{"compound": "TaRh2Al3", "space_group": "P4mm, #99", "method": "MACE-MPA-0 (machine-learned potential)", "G_Hill [GPa]": 59.72, "Young's modulus E in the Hill approximation [GPa]": 161.1, "elastic modulus C11 [GPa]": 209.6, "elastic modulus C12 [GPa]": 176.4, "elastic modulus C13 [GPa]": 148.1, "elastic modulus C33 [GPa]": 239.1}